Computed values

We ran vdW-DF2 on a sheet of WSe2 and found that its lowest zone-center optical phonon frequency (negative if imaginary) is 150.7 cm⁻¹.
When rutile TiO2 [P42/mnm] is calculated with TPSS, the lowest zone-center optical phonon frequency (negative if imaginary) is 126.1 cm⁻¹.
We ran GGA-PBE on Ga₂AlP₃ [Imm2] (applied [001]–[100] shear of +6.75%) and found that its lowest zone-center optical phonon frequency (negative if imaginary) is 100.3 cm⁻¹ and its direction-averaged optical dielectric constant is 9.836.
When ordered Hf₀.₅Ti₀.₅VSi₂ [R3m] is calculated with MACE-MPA-0 (machine-learned potential), the lowest zone-center optical phonon frequency (negative if imaginary) is 94.66 cm⁻¹.
We ran GGA-PBEsol on ordered ZnS₀.₅Se₀.₅ [P4̄m2] and found that its lowest zone-center optical phonon frequency (negative if imaginary) is 69.47 cm⁻¹, its direction-averaged optical dielectric constant is 6.722 and its static refractive index n(0) averaged over directions is 2.593.
When Pb₃S₂Se [P3̄m1] (uniaxial [0001] strain of +1.5%, laterally clamped) is calculated with GGA-PBE, the lowest zone-center optical phonon frequency (negative if imaginary) is -27.13 cm⁻¹.
We ran GGA-PBEsol on HfSiO₄ [Cmmm] and found that its lowest zone-center optical phonon frequency (negative if imaginary) is 141.8 cm⁻¹, its direction-averaged optical dielectric constant is 4.320 and its static refractive index n(0) averaged over directions is 2.078. When HfSiO4 (phase not stated) is measured, the electronic permittivity is 3.8.
We ran MACE-MPA-0+D3(BJ) (machine-learned potential) on SnGe2SiO8 [Cmmm] and found that its lowest zone-center optical phonon frequency (negative if imaginary) is 154.6 cm⁻¹.
When AlBNP [P3m1] (biaxially strained by +2% in the (0001) plane, cell otherwise fixed) is calculated with LDA, the lowest zone-center optical phonon frequency (negative if imaginary) is 183.7 cm⁻¹.
When a freestanding sheet of MoSSe is calculated with PET-OMat-S (machine-learned potential), the lowest zone-center optical phonon frequency (negative if imaginary) is 199.9 cm⁻¹.
We ran PET-OMat-S (machine-learned potential) on wurtzite AlN [P63mc] and found that its lowest zone-center optical phonon frequency (negative if imaginary) is 232.7 cm⁻¹.
We ran LDA on B₂NAs [P6̄m2] and found that its lowest zone-center optical phonon frequency (negative if imaginary) is -309.0 cm⁻¹.